| compound | space group | system | theory | calculated bandgap [eV] |
|---|---|---|---|---|
| Cr4GaTlC2 | P-6m2 | - | RPBE | 0.0 |
| MnTiO3 | R3c | -3% biaxial strain in the (0001) plane | mBJ | 1.5 |